Calculated properties

formula, system, method, remark, result
"thermal ALD of TiSi2 on Si/Ti-terminated C54-TiSi2(131) (axes a < b < c) from Ti(C6H6)2, then SiH4", "doses: 10 Pa for 2 s then 100 Pa for 10 s, with 5 s purges", a mean-field microkinetic model on rev-vdW-DF2 (worse than guessing on published processes), "this model missed its lab check; the model has no sink for the precursor's carbon, so any that stays limits growth; saturation is unsure, as dense layers rebuild the surface; no growth of TiSi2, with solid SiC favoured; that may be false, as this functional puts deposition too far uphill", net Si growth per cycle (100 °C) 0.00 atoms/nm²; net Ti growth per cycle (100 °C) 0.00 atoms/nm²; net Si growth per cycle (200 °C) 0.00 atoms/nm²; net Ti growth per cycle (200 °C) 0.00 atoms/nm²; net Si growth per cycle (300 °C) 0.00 atoms/nm²; net Ti growth per cycle (300 °C) 0.00 atoms/nm²
"thermal ALD of TaSi2 on Si-terminated TaSi2(10-12) from TaH3Cp2, then SiH3CH3", "doses: 10 Pa for 2 s then 100 Pa for 10 s, with 5 s purges", a mean-field microkinetic model on r2SCAN+rVV10//rev-vdW-DF2 (worse than guessing on published processes), "this model missed its lab check; the model has no sink for the precursor's carbon, so any that stays limits growth; saturation is unsure, as dense layers rebuild the surface; no growth of TaSi2, with solid TaC favoured; that may be false, as this functional puts deposition too far uphill", net Si growth per cycle (100 °C) 0.00 atoms/nm²; net Ta growth per cycle (100 °C) 0.00 atoms/nm²
"thermal-mode ALD of MoSi2, step 1 MoF6, step 2 SiH4, step 3 H2, on the Si-terminated tetragonal MoSi2(112) growth surface", "doses: 10 Pa for 2 s then 100 Pa for 10 s then 100 Pa for 10 s, with 5 s purges", a mean-field microkinetic model on rev-vdW-DF2 (worse than guessing on published processes), "this model missed its lab check; some by-products' volatility is assumed; saturation is unsure, as dense layers rebuild the surface; self-limited growth, off the film's composition", net Si growth per cycle (200 °C) 0.31 atoms/nm²
"thermal ALD of Ti5Si3 on Si/Ti-terminated Ti5Si3(0001) from Ti(CH3)2Cp2, then SiH4", "doses: 10 Pa for 2 s then 100 Pa for 10 s, with 5 s purges", a mean-field microkinetic model on RPBE//rev-vdW-DF2 (worse than guessing on published processes), "this model missed its lab check; the model has no sink for the precursor's carbon, so any that stays limits growth; no growth of Ti5Si3; that may be false, as this functional puts deposition too far uphill; not yet steady", net Si growth per cycle (200 °C) 0.075 atoms/nm²; net Ti growth per cycle (200 °C) 0.00 atoms/nm²
two-step thermal ALD cycle (NiCp(NO) / SiH2I2) depositing NiSi2 on Si-terminated NiSi2(111), "doses: 10 Pa for 2 s then 100 Pa for 10 s, with 5 s purges", a mean-field microkinetic model on r2SCAN+rVV10//rev-vdW-DF2 (worse than guessing on published processes), "this model missed its lab check; growth from the precursor alone may be false; the model has no sink for the precursor's carbon, so any that stays limits growth; some by-products' volatility is assumed; saturation is unsure, as dense layers rebuild the surface; no growth of NiSi2, with solid SiO2 favoured; that may be false, as this functional puts deposition too far uphill; not yet steady", net Si growth per cycle (400 °C) 0.14 atoms/nm²